At the HSE06 level, F on O's site next to W on Hf's site in HfZrO4 in Pc (polar orthorhombic phase, Hf and Zr in alternate (001) planes, charge +1, spin 1, on the O site with 2 Hf and 1 Zr at a mean 2.11 Å, about C1 symmetry, nucleus: F with 1 W at 2.14 Å, 1 Hf at 2.29 Å and 1 Zr at 2.31 Å, part of the defect, 2.14 Å from the atom with the most spin) (remark: in a test radical the isotropic part was over 25% off the all-electron value) shows an isotropic ¹⁹F hyperfine coupling a of 9.41 MHz and an axial ¹⁹F hyperfine coupling b (A∥ = a + 2b) of -11.8 MHz.

According to DD-PBE0 on HSE06 geometries, the C_Al–F_O pair in alpha-aluminum(III) oxide (charge +1, spin 1/2, about C1 symmetry, nucleus: F with 3 Al at 1.85 to 2.11 Å, part of the defect, 2.97 Å from the atom with the most spin) has an isotropic ¹⁹F hyperfine coupling a of 10.0 MHz, an axial ¹⁹F hyperfine coupling b (A∥ = a + 2b) of 2.10 MHz and a net spin on the atom (in its Voronoi cell) of 0.001 electrons.